Simulation summary

crystal; symmetry; functional; bulk modulus [GPa]; observed
simple cubic Bi; #221; PET-OMAD-S (machine-learned potential); 46; Bi (R-3m): bulk modulus = 31.5 GPa (300 K)
ZnSnS2; Pm; MACE-MPA-0 (machine-learned potential); 39; -